- RbS4I (space group F-43m): PBEsol (remark: doubtful: it includes the strain energy of another functional's geometry) E_form 0.30 eV atom⁻¹
- tetragonal TaTiC2 (space group P4/mmm, #123): PBE E_form -0.83 eV atom⁻¹
- CuAu-ordered GaInSb2: PBEsol E_form -0.09 eV atom⁻¹
- monoclinic WZnO3 (space group C2/m, #12): PBE E_form -1.61 eV atom⁻¹
- monoclinic ZnHgMg2S4 (space group Cm, #8): r2SCAN+rVV10 (remark: doubtful: it includes the strain energy of another functional's geometry) E_form -1.11 eV atom⁻¹
- hexagonal InAgAu (space group P6_3/mmc, #194): LDA (remark: doubtful: it includes the strain energy of another functional's geometry) E_form -0.06 eV atom⁻¹
- trigonal Sn3S5Se (space group P3m1, #156): PBE+D3(BJ) E_form -0.50 eV atom⁻¹
- trigonal Si5C4Ge (space group P3m1, #156): TPSS (remark: doubtful: it includes the strain energy of another functional's geometry) E_form -0.09 eV atom⁻¹
- orthorhombic HgCdSTe (space group Pmm2, #25): PET-MAD-S 1.6 (machine-learned potential) E_form -0.42 eV atom⁻¹
- trigonal PtSiCSn (space group P3m1, #156): optB88-vdW (remark: doubtful: it includes the strain energy of another functional's geometry) E_form 0.13 eV atom⁻¹
- pyrite-type CdSe2 (space group Pa-3): PET-OMat-S (machine-learned potential) E_form -0.34 eV atom⁻¹
- trigonal GaIn3N3As (space group P3m1, #156): PBEsol E_form 0.09 eV atom⁻¹
- tetragonal AgScC2 (space group P4/nmm, #129): PET-OMat-S (machine-learned potential) E_form 0.16 eV atom⁻¹
- trigonal ScGe2SbTe5 (space group P3m1, #156): LDA (remark: doubtful: it includes the strain energy of another functional's geometry) E_form -0.38 eV atom⁻¹
- triclinic Pt2AlCuF12 (space group P-1, #2): r2SCAN E_form -2.09 eV atom⁻¹
- TiO (space group P-62m): revPBE (remark: doubtful: it includes the strain energy of another functional's geometry) E_form -2.35 eV atom⁻¹ [observed: TiO (phase not stated): formation enthalpy = -542.7 kJ/mol (298.15 K)]
- monoclinic Ti3HfO8 (space group P2/m, #10): PBE E_form -3.14 eV atom⁻¹
- TaRuO4 (space group Pmn21): PBEsol E_form -1.99 eV atom⁻¹
- orthorhombic Zn3Hg2SeTe4 (space group Imm2, #44): LDA E_form -0.30 eV atom⁻¹
- GeSi5 (space group Amm2): PBE E_form 0.02 eV atom⁻¹
- monoclinic Pb2TeS5 (space group C2/c, #15): MACE-MPA-0 (machine-learned potential) E_form -0.09 eV atom⁻¹
- Cr6IrPd (space group P-6m2): PBE E_form 0.15 eV atom⁻¹
- rock salt nickel oxide: r2SCAN+rVV10 (remark: not the ground state; doubtful: it includes the strain energy of another functional's geometry) E_form -1.11 eV atom⁻¹ [observed: formation enthalpy = -240 kJ/mol (cubic, 298 K)]
- orthorhombic TiHfMg4O8 (space group P222_1, #17): TPSS (remark: doubtful: it includes the strain energy of another functional's geometry) E_form -3.03 eV atom⁻¹